HSE06 predicts that monoclinic ordered Sr0.5Ca0.5N2 in C2, monoclinic (+1% strain applied along the [010] axis) has a lowest optical phonon frequency at Γ (imaginary shown as negative) of 128.8 1/cm.

r²SCAN predicts that InGaAlN3 in Cm (+1.6% biaxial strain in the (010) plane) has a longest Al–X distance (X = first-shell neighbor) of 1.925 Å and a strain component in the direction normal to (010) of -0.873 %.